Calculated properties

[r²SCAN] Na at the Σ5 (310)[001] symmetric tilt grain boundary in fcc Cu, one solute atom per 0.81 nm² (remark: not checked against measurements): E(solute at its most stable site on either fracture surface) − E(solute on a substitutional site in bulk Cu) = -2.78 eV